Simulation summary

Formula	Method	Remark	Log10 of the forward rate constant in s⁻¹ (200 °C)	Log10 of the forward rate constant in s⁻¹ (300 °C)	Log10 of the forward rate constant in s⁻¹ (400 °C)	Log10 of the backward rate constant in s⁻¹ (300 °C, per site at unit coverages)
the reaction cyclo[C(CC)CHCHC(CH2)CHCH]* → cyclo[C(CC)CHCHC(CH)CHCH]* + H* on Ru(0001)	harmonic transition-state theory on rev-vdW-DF2	this method missed its lab check on barriers	7.6	8.5	9.1	7.7
elementary step TiHCl* → TiH* + Cl* at the N/Ti-terminated (100) surface of TiN	harmonic transition-state theory on optB88-vdW//rev-vdW-DF2	the same calculation in rev-vdW-DF2 missed its lab check on barriers	-3.7	-0.9	1.2	11.8